We ran r2SCAN+D3(BJ) on Ca3CuIn3Si2(10-10) in No. 189 (12.5-Å-thick slab) and found that its near-Fermi-level density of states (DOS, window half-width ≈ 0.2 eV) is 0.301 states/eV per atom. When epsilon1-Cu3Ge in Pmmn is calculated with r2SCAN+SOC, the near-Fermi-level density of states (DOS, window half-width ≈ 0.2 eV) is 0.265 states/eV per atom. When the (100) surface of Ni2AuIn2 in P4/mbm (10.3 Å film) is calculated with r2SCAN+rVV10, the near-Fermi-level density of states (DOS, window half-width ≈ 0.2 eV) is 0.528 states/eV per atom. When Co2Ni2InSb(11-20) in No. 187 (6.4-Å-thick slab) is calculated with DFT (PBEsol) (remark: not the ground state), the near-Fermi-level density of states (DOS, window half-width ≈ 0.2 eV) is 1.319 states/eV per atom, the spin polarisation near the Fermi level is -55.18 % and the highest spin moment of any atom is 1.639 Bohr magnetons. When a (0001)-oriented slab of MgAg3 (thickness ≈ 7 Å, Cd substituted for the outermost Ag) is calculated with WC, the near-Fermi-level density of states (DOS, window half-width ≈ 0.2 eV) is 0.415 states/eV per atom. When Zr4Ag(110) in No. 87 (5.0-Å-thick slab) is calculated with r2SCAN meta-GGA, the near-Fermi-level density of states (DOS, window half-width ≈ 0.2 eV) is 1.462 states/eV per atom. We ran r2SCAN meta-GGA on the (10-10) surface of Ta4Nb5 in P-3m1 (8.0 Å film) and found that its near-Fermi-level density of states (DOS, window half-width ≈ 0.2 eV) is 1.244 states/eV per atom. We ran HISS on PdZn8 in I4/mmm and found that its near-Fermi-level density of states (DOS, window half-width ≈ 0.2 eV) is 0.165 states/eV per atom.